Na2Ba9Sn3O4 [Cmmm] by r2SCAN+rVV10 -> atomic volume 30 A^3/atom